gallium nitride GaN, substitutional As impurity at the N site neighboring a Ga interstitial, in the q = +1 charge state by DFT (r2SCAN) (remark: such values missed their lab check, which had only other elements) → Ga 2p EB(defective) − EB(pristine) in the initial-state picture for an atom 1.2 Å from the defect centre 0.97 eV, average change in gallium 2p binding energy from its perfect-crystal value for 2 atoms 2.2 Å from the defect center (initial-state approximation) 0.59 eV, Ga 2p EB(defective) − EB(pristine) in the initial-state picture for an atom 2.7 Å from the defect centre 0.57 eV, Ga 2p EB(defective) − EB(pristine) in the initial-state picture for an atom 2.8 Å from the defect centre 1.01 eV, Ga 2p EB(defective) − EB(pristine) in the initial-state picture for an atom 3.3 Å from the defect centre 0.44 eV, Ga 2p EB(defective) − EB(pristine) in the initial-state picture for an atom 3.5 Å from the defect centre 0.68 eV